First-principles data

Calculations on an O atom (bonded to 1 In, 1 Ga and 1 Zn; 3.99 Å from the defect) at an O vacancy (charge 0; the missing O was bonded to 2 Ga and 1 Zn; nearest metals In at 2.1 Å, Zn at 2.1 Å, Ga at 2.2 Å, Ga at 2.9 Å and In at 3.2 Å) in amorphous InGaZnO₄ (a-InGaZnO₄) with HSE06 on r²SCAN geometries (remark: such values missed their lab check; a learned potential made the glass) yield a ¹⁷O NMR quadrupolar coupling parameter C_Q of 4.94 MHz.